Formula & Space group & System & Theory & Remark & Result \\
\hline
Ba$_{2}$Ag$_{4}$SnGe$_{3}$ (barium silver tin germanide) & P$\bar{4}$m2, No. 115 & neutral silver vacancy ($\mathrm{V_{Ag}}$) (site 2 of 3), 40-atom cell & DFT (PBEsol) & - & density of states within about 0.4 eV of the Fermi level 0.509 states/eV per atom \\
TbRu4P12 & Im-3 & - & r2SCAN meta-GGA & - & density of states within about 0.4 eV of the Fermi level 0.337 states/eV per atom; spin polarisation near the Fermi level -51.73 %; largest spin moment on one atom 5.930 μB \\
TaNbCN & P3m1 & - & r2SCAN+SOC & - & density of states within about 0.4 eV of the Fermi level 0.361 states/eV per atom \\
W$_{5}$GeSi$_{9}$ & I4mm, No. 107 & - & rev-vdW-DF2 & - & density of states within about 0.4 eV of the Fermi level 0.138 states/eV per atom \\
Ba$_{2}$UCoS$_{6}$ (barium uranium cobalt sulfide) & Fm$\bar{3}$m, No. 225 & neutral uranium vacancy ($\mathrm{V_{U}}$), 40-atom cell & DFT (PBEsol) & - & density of states within about 0.4 eV of the Fermi level 0.728 states/eV per atom; net spin moment of the cell 0.000 μB; largest spin moment on one atom 0.000 μB \\
Pt$_{2}$B (platinum boride) & P6$_{3}$/mmc, No. 194 & scandium replacing platinum ($\mathrm{Sc_{Pt}}$), 1 in 16 & SOGGA & - & density of states within about 0.4 eV of the Fermi level 0.399 states/eV per atom \\
Nb$_{2}$WSi$_{6}$ (niobium tungsten silicide) & C222, No. 21 & aluminum replacing silicon ($\mathrm{Al_{Si}}$) (next to 2 Nb, 9 Si and 3 W), 2.08% Al & r2SCAN+SOC & - & density of states within about 0.4 eV of the Fermi level 0.293 states/eV per atom \\
Y2Ni4ZnAs3 & P-4m2 & neutral As vacancy (4-fold site), 30-atom cell & r2SCAN meta-GGA & - & density of states within about 0.4 eV of the Fermi level 0.602 states/eV per atom \\
Pd2AuAl & P4/mmm & - & HSE06 hybrid DFT & - & density of states within about 0.4 eV of the Fermi level 0.253 states/eV per atom \\
Sr3NbTi2O9 & P-3m1 & Cl substituting for O (next to 2 Ti), 1 in 27 & r2SCAN meta-GGA & - & density of states within about 0.4 eV of the Fermi level 0.219 states/eV per atom \\
Zr$_{10}$NiSnSb$_{4}$ (zirconium nickel tin antimonide) & C2, No. 5 & neutral nickel on the zirconium site ($\mathrm{Ni_{Zr}}$) (6-fold site), 32-atom cell & DFT (PBEsol) & - & density of states within about 0.4 eV of the Fermi level 0.933 states/eV per atom \\
Nb$_{4}$AlC$_{3}$ MAX phase & - & oxygen replacing carbon ($\mathrm{O_{C}}$) (site 1 of 2), 4.17% O & HSE06 hybrid DFT & - & density of states within about 0.4 eV of the Fermi level 0.271 states/eV per atom \\
Zr$_{2}$TaS$_{6}$ (zirconium tantalum sulfide) & - & neutral tantalum on the zirconium site ($\mathrm{Ta_{Zr}}$) in a sheet, 27-atom cell & DFT (PBEsol) & doubtful: this method may have relaxed the cell to another structure than the given one & density of states within about 0.4 eV of the Fermi level 0.424 states/eV per atom \\
RhNiAuIn intermetallic & F$\bar{4}$3m, No. 216 & neutral gold vacancy ($\mathrm{V_{Au}}$), 32-atom cell & r2SCAN+rVV10 & - & density of states within about 0.4 eV of the Fermi level 0.728 states/eV per atom \\
ζ-Ti$_{4}$N$_{3}$ & - & - & DFT-LDA & doubtful: the average over energy may be far from the value at the Fermi level itself, and can even change the other way & density of states within about 0.4 eV of the Fermi level 0.481 states/eV per atom \\
Ta$_{7}$Cr$_{6}$ intermetallic & R$\bar{3}$m, No. 166 & - & r2SCAN+rVV10 & - & density of states within about 0.4 eV of the Fermi level 0.753 states/eV per atom \\
Sc$_{2}$ZrCo$_{3}$ intermetallic & P4/mmm, No. 123 & - & AM05+SOC & - & density of states within about 0.4 eV of the Fermi level 0.699 states/eV per atom; largest spin moment on one atom 0.584 μB; largest orbital moment on one atom, in size 0.034 μB \\
SrCu$_{7}$O$_{12}$ (strontium copper oxide) & Im$\bar{3}$, No. 204 & nickel replacing copper ($\mathrm{Ni_{Cu}}$) (4-fold site), 1 in 14 & DFT (PBEsol) & - & density of states within about 0.4 eV of the Fermi level 0.608 states/eV per atom; spin polarisation near the Fermi level -8.54 %; net spin moment of the cell 1.259 μB; largest spin moment on one atom 0.704 μB \\
FeCo$_{7}$Ni$_{2}$ intermetallic & P3m1, No. 156 & - & HSE12s & doubtful: the cell isn't fully relaxed & density of states within about 0.4 eV of the Fermi level 0.333 states/eV per atom; spin polarisation near the Fermi level -34.17 %; largest spin moment on one atom 3.432 μB \\
CrPt$_{4}$ intermetallic & C2/m, No. 12 & - & DFT (PBEsol) & - & density of states within about 0.4 eV of the Fermi level 1.199 states/eV per atom; largest spin moment on one atom 2.241 μB \\
layered perovskite distrontium ruthenate & - & bismuth replacing ruthenium ($\mathrm{Bi_{Ru}}$), 1 in 5 & optB88-vdW & - & density of states within about 0.4 eV of the Fermi level 0.456 states/eV per atom \\
La$_{5}$P$_{4}$Sb & C2/m, No. 12 & - & HSE12s & - & density of states within about 0.4 eV of the Fermi level 0.089 states/eV per atom \\
ZrNbGa intermetallic & I4/mmm, No. 139 & zinc replacing gallium ($\mathrm{Zn_{Ga}}$), 1 in 10 & BEEF-vdW & - & density of states within about 0.4 eV of the Fermi level 0.823 states/eV per atom \\
La$_{2}$Sn$_{5}$ intermetallic & P2/m, No. 10 & - & vdW-DF2 & - & density of states within about 0.4 eV of the Fermi level 0.513 states/eV per atom \\